DFT results

Crystal	Theory	Remark	Result
ZrGe2(021) on top of Au(111)	r2SCAN+rVV10	-	work of separation W_sep 2.04 J/m²; minimum interfacial distance 2.47 Å; interfacial contact potential -0.483 eV
CaIn2P2(10-10) contacted by Ti3AlN(110)	r2SCAN+rVV10 with HSE06 band edges	this method failed a lab check: a barrier's change between two metals on one substrate	Schottky barrier to the conduction band 1.13 eV; Schottky barrier to the valence band 0.0143 eV
TiW on amorphous ZrO2	r2SCAN with HSE06 band edges	a learned potential made the glass; doubtful	Schottky barrier to the valence band 4.19 eV
Ccce AuSn4(010) on Pnnm Pd2B(010)	r2SCAN+rVV10	-	work of separation W_sep 1.79 J/m²; minimum interfacial distance 2.22 Å; interfacial contact potential -0.147 eV